Simulation summary

Task: estimate the r²SCAN+rVV10 result for a slab model of the monoclinic Hf0.5Zr0.5O2 (-101) surface (P21/c, free-standing, 8 cation layers) (layered Hf/Zr ordering, 3 adsorbed HCl per face, 35 Å² surface cell) (remark: not checked against measurements).
Answer: longitudinal surface stress along the 5.21 Å edge of the surface cell (negative if compressive) 0.31 N/m, surface stress τ transverse to the 5.21 Å unit-cell edge (τ > 0 tensile) -3.56 N/m and magnitude of the shear component of the surface stress along the 5.21 Å axis 0.02 N/m